DFT results

Q: What does HSE06 give for HgZn5S5Se [P3m1, No. 156]?
A: The lattice constant a is 3.915 Å, the lattice constant c is 19.37 Å, the ρ_calc is 4.951 g/cm^3, the mean NN distance is 2.375 Å, the min. Se–1NN distance is 2.434 Å and the largest Se–ligand distance in the first coordination shell is 2.467 Å.

Q: What does HSE06+D3 give for C2H6Cd [P2_1/c, No. 14] (pressure: 2 GPa)?
A: The largest Cd–ligand distance in the first coordination shell is 2.129 Å and the ΔV/V is -15.46 %.